We ran LAK on AgCu2AsSe2S2 (Fmm2) (remark: doubtful: it includes the strain energy of another functional's geometry) and found that its energy of mixing from AgCu2AsS4 and AgCu2AsSe4 in the I-42m structure is 7.320 meV/atom.